{"compound": "ordered W0.5Mo0.5SSe", "space_group": "P3m1, trigonal", "system": "-2% (0001) biaxial strain", "method": "PBE+D3(BJ)", "lowest ω_opt(Γ) (< 0 if imaginary) [cm-1]": 19.97}
{"compound": "2H-tantalum(IV) sulfide", "space_group": "P63/mmc, hexagonal", "system": "P = 6 GPa", "method": "r2SCAN+D3(BJ)-ATM", "lowest ω_opt(Γ) (< 0 if imaginary) [cm-1]": 27.99}
{"compound": "orthorhombic perovskite rubidium niobate", "method": "DFT-PBEsol", "remark": "doubtful", "lowest ω_opt(Γ) (< 0 if imaginary) [cm-1]": 28.67}
{"compound": "ordered Si0.5Ge0.5", "space_group": "R-3m, rhombohedral", "method": "DFT-r2SCAN", "lowest ω_opt(Γ) (< 0 if imaginary) [cm-1]": 83.77}
{"compound": "GaAl2PAs2", "space_group": "Cm, monoclinic", "method": "PET-OMat-S (machine-learned potential)", "lowest ω_opt(Γ) (< 0 if imaginary) [cm-1]": 85.14}
{"compound": "ordered Cd0.5Zn0.5Te", "space_group": "P-4m2, tetragonal", "system": "uniaxial strain ε = -1.5% along [100]", "method": "DFT-r2SCAN", "lowest ω_opt(Γ) (< 0 if imaginary) [cm-1]": 45.08}
{"compound": "NiCu2Hg", "space_group": "P4/mmm, tetragonal", "method": "DFT (LDA)", "lowest ω_opt(Γ) (< 0 if imaginary) [cm-1]": 107.1}
{"compound": "cubic PTO", "space_group": "Pm-3m, cubic", "method": "DFT-PBE", "lowest ω_opt(Γ) (< 0 if imaginary) [cm-1]": -186.6}
{"compound": "ScLuBiAlO6", "space_group": "R3, rhombohedral", "method": "DFT-PBE", "lowest ω_opt(Γ) (< 0 if imaginary) [cm-1]": 108.7}
{"compound": "TaVN", "space_group": "P3m1", "method": "PET-OMAD-S (machine-learned potential)", "lowest ω_opt(Γ) (< 0 if imaginary) [cm-1]": 135.5}
{"compound": "InBN2", "space_group": "P3m1, trigonal", "method": "PET-OMAD-S (machine-learned potential)", "lowest ω_opt(Γ) (< 0 if imaginary) [cm-1]": 190.2}
{"compound": "ordered RbTa0.5Nb0.5O3", "space_group": "P4/mmm, tetragonal", "method": "MACE-MPA-0 (machine-learned potential)", "lowest ω_opt(Γ) (< 0 if imaginary) [cm-1]": -242.6}
{"compound": "RbBiZr2O6", "space_group": "P4/mmm, tetragonal", "method": "MACE-MPA-0+D3(BJ) (machine-learned potential)", "lowest ω_opt(Γ) (< 0 if imaginary) [cm-1]": -170.2}
{"compound": "ordered CoGe0.25Si0.75", "space_group": "R3, rhombohedral", "system": "uniaxial strain ε = +1.5% along [0001]", "method": "MACE-MPA-0 (machine-learned potential)", "lowest ω_opt(Γ) (< 0 if imaginary) [cm-1]": 158.5}
{"compound": "Zn3SeTe2", "space_group": "I-4m2", "system": "+2.4% uniaxial strain along [001]", "method": "DFT-PBEsol", "lowest ω_opt(Γ) (< 0 if imaginary) [cm-1]": 50.78}
{"compound": "hexagonal NiSe", "space_group": "P63/mmc", "method": "DFT-r2SCAN", "lowest ω_opt(Γ) (< 0 if imaginary) [cm-1]": 101.2}
{"compound": "SnSi5C4Ge2", "space_group": "R3", "method": "MACE-MPA-0 (machine-learned potential)", "lowest ω_opt(Γ) (< 0 if imaginary) [cm-1]": 95.20}
{"compound": "ordered Sc0.75Al0.25N", "space_group": "C2/m, monoclinic", "system": "-1.6% (001) biaxial strain", "method": "PET-OMat-S (machine-learned potential)", "lowest ω_opt(Γ) (< 0 if imaginary) [cm-1]": 155.4}
{"compound": "Na2AlBZrO6", "space_group": "R3m", "method": "MACE-MPA-0 (machine-learned potential)", "lowest ω_opt(Γ) (< 0 if imaginary) [cm-1]": -175.8}
{"compound": "MgCuNF", "space_group": "P3m1", "method": "DFT-PBEsol", "lowest ω_opt(Γ) (< 0 if imaginary) [cm-1]": -122.9}
{"compound": "GaIn2AsSb2", "space_group": "Imm2, orthorhombic", "method": "DFT-PBEsol", "lowest ω_opt(Γ) (< 0 if imaginary) [cm-1]": 39.28}
{"compound": "RuOCl2", "system": "freestanding sheet", "method": "DFT-PBE", "lowest ω_opt(Γ) (< 0 if imaginary) [cm-1]": 130.7}
{"compound": "PbSnSe2", "space_group": "R-3m", "method": "MACE-MPA-0 (machine-learned potential)", "lowest ω_opt(Γ) (< 0 if imaginary) [cm-1]": 37.27}
{"compound": "PbB2SiO6", "space_group": "R-3, rhombohedral", "method": "MACE-MPA-0 (machine-learned potential)", "lowest ω_opt(Γ) (< 0 if imaginary) [cm-1]": 83.16}